DFT results

Within optB88-vdW//rev-vdW-DF2, Al-terminated RuAl(100) with an adsorbed I atom (remark: the same calculation in rev-vdW-DF2 missed its lab check on binding energies) is found to have a Gibbs free energy change on adsorption (harmonic) at 200 °C and 10 Pa of -2.17 eV, a Gibbs free energy change on adsorption (harmonic) at 300 °C and 10 Pa of -1.97 eV and a Gibbs free energy change on adsorption (harmonic) at 400 °C and 10 Pa of -1.77 eV.